[GGA-PBE] tetragonal Ga5P4As (space group I-4m2), lattice parameters set to In5P4As values: mean nearest-neighbour (NN) spacing = 2.592 Å, mean Ga-site bond distance (CN = 4) = 2.599 Å
[rev-vdW-DF2] trigonal Sn2Si6C5Ge3 (space group P3m1), +4.5% shear, axes [1-100] and [0001]: mean nearest-neighbour (NN) spacing = 2.064 Å, smallest first-neighbour distance of silicon = 1.899 Å, longest center-to-vertex distance in the Si coordination polyhedron = 2.435 Å
[GGA-PBEsol] orthorhombic VTa3O10 (space group Amm2) (remark: doubtful: the cell's symmetry or starting geometry may have kept it from a lower structure): mean nearest-neighbour (NN) spacing = 1.823 Å, smallest first-neighbour distance of oxygen = 1.728 Å
[r2SCAN meta-GGA] Ga2NAs (space group P3m1), on the lattice of Ga2NP: mean nearest-neighbour (NN) spacing = 2.079 Å, mean As-site bond distance (CN = 4) = 2.307 Å
[r²SCAN+D3(BJ)] hexagonal BiTeBr (space group P6_3mc), lattice parameters set to BiTeCl values: mean nearest-neighbour (NN) spacing = 3.029 Å, mean Br-site bond distance (CN = 3) = 3.082 Å
[GGA-PBE] monoclinic AlScO3 (space group C2/m), -2.25% biaxial strain parallel to (001), zero out-of-plane strain: mean nearest-neighbour (NN) spacing = 1.901 Å, smallest first-neighbour distance of aluminum = 1.782 Å, longest center-to-vertex distance in the Al coordination polyhedron = 2.098 Å
[GGA-PBEsol] orthorhombic PtCo (space group Pmma): mean nearest-neighbour (NN) spacing = 2.579 Å, unit-cell parameter a = 4.251 Å, lattice parameter b = 2.669 Å, c = 4.554 Å, mean Co-site bond distance (CN = 12) = 2.628 Å
[GGA-PBE] rhombohedral CdIn4As4S (space group R3m), lattice parameters set to Y4CdAs4S values: mean nearest-neighbour (NN) spacing = 2.731 Å, mean In-site bond distance (CN = 4) = 2.764 Å
[GGA-PBEsol] monoclinic AlGa3As4 (space group Pm), +2% biaxial strain parallel to (001), zero out-of-plane strain: mean nearest-neighbour (NN) spacing = 2.489 Å, smallest first-neighbour distance of gallium = 2.488 Å, longest center-to-vertex distance in the Ga coordination polyhedron = 2.502 Å
[GGA-PBE] Hf3NbC4 (space group Pm-3m), on the lattice of Ta3NbC4: mean nearest-neighbour (NN) spacing = 2.239 Å, mean Hf-site bond distance (CN = 6) = 2.239 Å
[GGA-PBEsol] rhombohedral Al5In2P7 (space group R3m), lattice parameters set to In2Ga5P7 values: mean nearest-neighbour (NN) spacing = 2.378 Å, mean Al-site bond distance (CN = 4) = 2.381 Å
[GGA-PBE] monoclinic AlGa3O6 (space group Cm), -3.6% strain along the [010] axis, no transverse cell relaxation: mean nearest-neighbour (NN) spacing = 1.837 Å, smallest first-neighbour distance of aluminum = 1.775 Å, longest center-to-vertex distance in the Al coordination polyhedron = 1.812 Å
[PBE+D3(BJ)] trigonal Pd3P2S8 (space group P-3m1), +3% strain along the [1-100] axis, no transverse cell relaxation: mean nearest-neighbour (NN) spacing = 2.113 Å, smallest first-neighbour distance of phosphorus = 1.916 Å, longest center-to-vertex distance in the P coordination polyhedron = 2.127 Å
[rev-vdW-DF2] MnSnN2 (space group P3m1), +1.5% biaxial strain in the (0001) plane, other dimensions held: mean nearest-neighbour (NN) spacing = 1.942 Å, smallest first-neighbour distance of nitrogen = 1.838 Å, longest center-to-vertex distance in the N coordination polyhedron = 1.892 Å
[GGA-PBEsol] BaCaTi2O6 (space group Amm2), on the lattice of BaSrTi2O6: mean nearest-neighbour (NN) spacing = 2.036 Å, mean Ca-site bond distance (CN = 12) = 2.795 Å
[GGA-PBE] monoclinic CrHfO5 (space group Pm), lattice parameters set to HfMoO5 values (remark: doubtful): mean nearest-neighbour (NN) spacing = 1.834 Å, mean Cr-site bond distance (CN = 6) = 1.914 Å